DFT results

[ωB97M-V//ωB97X-D3(BJ)] gas-phase DI channel e⁻ + CHFBr → 2e⁻ + CFBr⁺ + H (remark: not checked against measurements): thermochemical threshold energy at 0 K = 13.04 eV
[harmonic transition-state theory on r2SCAN+rVV10//rev-vdW-DF2] MoO2Cl2(ads) → MoOCl2(ads) + O(ads) on MoSi2(112) (tetragonal, Si termination, Cl precoverage 8.1 nm⁻²), surface cell area 1.24 nm² (remark: the same calculation in rev-vdW-DF2 missed its lab check on clean surfaces' barriers; the surface itself rearranges; the layer rearranges into a higher form than its reference, and a lower one may exist; it may split as it lands; the layer has a lower arrangement that the search missed; may include a further rebuilding of the surface; may be too fast, as any rise to the separated fragments isn't counted): log10 of the forward rate constant in s⁻¹ (200 °C) = 11.7, log10 of the forward rate constant in s⁻¹ (300 °C) = 11.9, log10 of the forward rate constant in s⁻¹ (400 °C) = 12.1
[PBEsol on r2SCAN+rVV10 geometries] a free-standing (01-12) film of 8 cation layers cut from α (corundum, R-3c) Ga2O3, indexed on a 5.0 × 5.0 × 13.4 Å cell, with 1 H2O taken up on each face per 27 Å² cell (remark: not checked against measurements): energy relative to the bulk β (C2/m) phase and free H2O at 0 K = 142.7 meV per cation, energy of the crystal that it was cut from relative to the bulk β (C2/m) phase = 24.7 meV per cation
[optB86b-vdW] a parallel bilayer of CdI2-type PbCl2 on InSe sliding from AbbA BcA to AbbA CaB stacking, sites lettered from the bottom, anions in capitals, strained to a common lattice (remark: not checked against measurements; sensitive to the choice of valence shells): interlayer binding energy (in AbbA CaB stacking) = 16.09 meV/Å², sliding barrier (out of AbbA CaB stacking) = 23.34 meV per unit cell, sliding barrier per area (out of AbbA CaB stacking) = 1.615 meV/Å², sliding barrier (out of AbbA BcA stacking) = 15.51 meV per unit cell, peak interlayer shear stress (out of AbbA CaB stacking) = 334 MPa